Calculated properties

AcAlN2 (P3_121), (01-12) surface plane by r2SCAN+rVV10 -> valence band maximum below the vacuum level 3.65 eV